{"compound": "HgGa2Se2", "space_group": "R-3m", "method": "HSE06 with spin-orbit coupling where it matters, averaged at 300 K, over all directions", "average effective mass of holes with the HSE06 hybrid functional [m_0]": 0.38}
{"compound": "Ba6ZrO8", "space_group": "Fm-3m", "method": "r²SCAN", "remark": "with a line 92% as strong at 284 cm⁻¹", "ν of the most intense IR absorption [cm^-1]": 143}
{"compound": "stoiberite (Cu5V2O10)", "method": "r²SCAN+U with independent particles and r²SCAN+U's gap", "spread in the absorption edge across light polarizations [eV]": 0.07, "independent-particle electronic dielectric constant": 7.06, "α at λ = 589 nm [per μm]": 11.77, "photovoltaic efficiency limit for an absorber thickness of 30 nm [%]": 9.0}
{"compound": "YIn(BO3)2", "space_group": "R-3", "method": "r²SCANh", "calculated band-gap energy [eV]": 5.7}